First-principles data

DFT (r2SCAN) predicts that hexagonal Zr3Co3Sb3H2 (P-62m, No. 189) has a largest atomic magnetic moment of 1.29 Bohr magnetons, a saturation magnetization of 0.15 T, an abs((N_↑ − N_↓)/(N_↑ + N_↓)) at EF of 87 % and an E(lowest non-FM order) − E(FM) of 88 meV per magnetic atom.
r2SCAN+rVV10 predicts that monoclinic La2NiZn (P2_1/m, No. 11) has a ΔEf of -0.27 eV per atom.
hybrid DFT (HSE06) gives monoclinic Y4CuI5 (C2/m, No. 12) a magnetic moment of 0.00 μB per atom.
DFT (r2SCAN) gives Cu2CdGeSeS3 (Cm) a κL along the highest-κ direction at 300 K (r2SCAN, BTE) of 4.79 W m⁻¹ K⁻¹.
Boltzmann equation in r2SCAN+U, with Mg's mass set to 300 gives cubic MgMo2O4 (Fd-3m, No. 227) (temperature: 300, grain: 50, mass of: Mg, mass: 300.0) (remark: without scattering by spins) a b-axis κL at 300 K (r2SCAN+U, phonon BTE, one element's mass altered) of 16.72 W m⁻¹ K⁻¹, a κL along c at 300 K (r2SCAN+U BTE, modified mass for one element) of 16.72 W m⁻¹ K⁻¹ and a mean LTC at 300 K and 50 nm grain size from BTE calculations in r2SCAN with a Hubbard U correction after changing one element's atomic mass of 6.12 W m⁻¹ K⁻¹.
r2SCAN+rVV10 predicts that triclinic ZnHPO4·H2O (P-1, No. 2) has a ΔEf of -1.72 eV per atom.
r2SCAN with the gap of HSE06, with independent particles predicts that AgGaTe2 (I-42d) has an imaginary part of the film's refractive index at 365 nm of 1.05 and a refractive index n of the film at 365 nm of 3.08.
r2SCAN+rVV10 predicts that rhombohedral Sc2GeTe (R3m, No. 160) (no spin) has a ΔEf of -1.12 eV per atom.
G₀W₀@r2SCAN, with spin-orbit coupling where it matters, at 300 K predicts that ScInTe3 (R3m) (start: r²SCAN, carriers: holes) has a m*_DOS (holes, G0W0) of 0.67 m_0.
DFT (r2SCAN) predicts that a (0001)-oriented surface of rhombohedral ZnSn(BO3)2 (R-3, No. 148) (remark: may be polar) has a surface formation energy of 2.23 J/m^2.
r2SCAN+rVV10 predicts that monoclinic Cu2ZnSiTe3S (Cm, No. 8) has a mean atomic volume of 23.9 Å3/atom.
hybrid DFT (HSE06) gives monoclinic LuGeO3Cl (C2/m, No. 12) a calculated direct band gap of 5.88 eV, a theoretical density of 6.53 g/cm³ and an energy above the lowest-energy combination of other phases of 35 meV atom⁻¹.